Simulation summary

Within HSE06 hybrid DFT, an O atom (bonded to 2 Si at 1.61 to 1.65 Å with an angle of 148°; 2.2 Å from the defect's centre; 1.1 Å into the amorphous SiO2 from the Si/SiO2 interface at the channel's upper face) at an O vacancy (charge 0; 0.1 Å into the amorphous SiO2 from the Si/SiO2 interface at the channel's upper face) in a stack of Hf₀.₅Zr₀.₅O₂ on SiO₂/Si(001) (remark: one small model of the interface) is found to have a ground-state IAO charge of O of -0.90 e.
Within HSE06 hybrid DFT, an O atom (bonded to 2 Si at 1.61 to 1.62 Å with an angle of 136°; 6.1 Å into the amorphous SiO2 from the interface) in a stack of amorphous SiO2 on β-Ga2O3(001) (remark: one small model of the interface) is found to have a ground-state IAO charge of O of -0.91 e.